First-principles data

the Ta-Ru-Ag compound TaRu2Ag [I-4m2] was studied in DFT-PBEsol (remark: doubtful), where its phonon-induced electrical resistivity parallel to the basal plane at 300 K equals 92.75 μΩ·cm, its ρ_c (phonon-limited, 300 K) equals 126.9 μΩ·cm, its electron-phonon coupling constant λ equals 1.385 and its electron mean free path at 300 K equals 1.336 nm.

Within DFT-r2SCAN, the Sr-Ga-Al compound SrGa3Al4 [P4/mmm] is found to have a phonon-induced electrical resistivity parallel to the basal plane at 300 K of 13.28 μΩ·cm, a ρ_c (phonon-limited, 300 K) of 72.95 μΩ·cm, an electron-phonon coupling constant λ of 0.326 and an electron mean free path at 300 K of 13.16 nm.

Within DFT-r2SCAN, the Mg-La-Ag compound MgLaAg2 [R-3m] is found to have a phonon-induced electrical resistivity parallel to the basal plane at 300 K of 22.93 μΩ·cm, a ρ_c (phonon-limited, 300 K) of 53.54 μΩ·cm, an electron-phonon coupling constant λ of 0.564 and an electron mean free path at 300 K of 4.517 nm.

the Y-Ru-Al-Sn compound Y3RuAl3Sn2 [P-62m] was studied in DFT-r2SCAN (remark: doubtful), where its phonon-induced electrical resistivity parallel to the basal plane at 300 K equals 103.2 μΩ·cm, its ρ_c (phonon-limited, 300 K) equals 100.3 μΩ·cm, its electron-phonon coupling constant λ equals 0.224 and its electron mean free path at 300 K equals 7.106 nm.

Within DFT-r2SCAN, Mg2Pd3Zn [P4/mmm] is found to have a phonon-induced electrical resistivity parallel to the basal plane at 300 K of 4.838 μΩ·cm, a ρ_c (phonon-limited, 300 K) of 3.279 μΩ·cm, an electron-phonon coupling constant λ of 0.163 and an electron mean free path at 300 K of 32.62 nm.

In experiments on unstrained WB (β, Cmcm), the resistivity is 86 μΩ cm. In experiments on unstrained WB (β, orthorhombic Bf CrB-type, Cmcm), the resistivity is 25 μΩ cm. Within DFT-r2SCAN, WB (tungsten boride) [I41/amd] (on the lattice of VB) is found to have a phonon-induced electrical resistivity parallel to the basal plane at 300 K of 7.429 μΩ·cm, a ρ_c (phonon-limited, 300 K) of 10.00 μΩ·cm, an electron-phonon coupling constant λ of 0.352 and an electron mean free path at 300 K of 12.66 nm.

the Sc-Pd-Ru compound Sc3Pd2Ru [P4/mmm] was studied in DFT-r2SCAN, where its phonon-induced electrical resistivity parallel to the basal plane at 300 K equals 11.95 μΩ·cm, its ρ_c (phonon-limited, 300 K) equals 7.023 μΩ·cm, its electron-phonon coupling constant λ equals 0.207 and its electron mean free path at 300 K equals 12.78 nm.

Within DFT-PBEsol, NbRuC (niobium ruthenium carbide) [P3m1] (remark: doubtful) is found to have a phonon-induced electrical resistivity parallel to the basal plane at 300 K of 71.28 μΩ·cm, a ρ_c (phonon-limited, 300 K) of 45.52 μΩ·cm, an electron-phonon coupling constant λ of 1.418 and an electron mean free path at 300 K of 1.418 nm.

YZrP2 (yttrium zirconium phosphide) [R-3m] was studied in DFT-r2SCAN, where its phonon-induced electrical resistivity parallel to the basal plane at 300 K equals 21.86 μΩ·cm, its ρ_c (phonon-limited, 300 K) equals 21.78 μΩ·cm, its electron-phonon coupling constant λ equals 0.407 and its electron mean free path at 300 K equals 6.783 nm.

Within DFT-r2SCAN, the Mg-Ag-Cu compound Mg3AgCu2 [P4/mmm] is found to have a phonon-induced electrical resistivity parallel to the basal plane at 300 K of 4.140 μΩ·cm, a ρ_c (phonon-limited, 300 K) of 4.568 μΩ·cm, an electron-phonon coupling constant λ of 0.253 and an electron mean free path at 300 K of 22.30 nm.

Within DFT-r2SCAN, Ag2SbTe [P-6m2] is found to have a phonon-induced electrical resistivity parallel to the basal plane at 300 K of 30.82 μΩ·cm, a ρ_c (phonon-limited, 300 K) of 26.14 μΩ·cm, an electron-phonon coupling constant λ of 0.946 and an electron mean free path at 300 K of 4.105 nm.

V4Mo3 [R-3m] was studied in DFT-r2SCAN, where its phonon-induced electrical resistivity parallel to the basal plane at 300 K equals 13.81 μΩ·cm, its ρ_c (phonon-limited, 300 K) equals 13.90 μΩ·cm, its electron-phonon coupling constant λ equals 0.450 and its electron mean free path at 300 K equals 6.108 nm.